Computed values

Formula	Space group	Theory	Lattice constant a [Å]	c lattice constant [Å]
rhombohedral YSiO	R-3m	DFT (r2SCAN)	3.782	25.01